Simulation summary

Formula; Symmetry; Theory; Bulk modulus [GPa]
trigonal LaScPt2Ge2; No. 164; SevenNet-l3i5 (machine-learned potential); 107